DFT results

crystal	symmetry	method	ΔE_mix vs. Pc Ag2ZnSiO4 and Pc Ag2ZnSnO4 [meV per atom]
triclinic Ag4 O8 Si1 Sn1 Zn2	P1	r2SCAN	6.006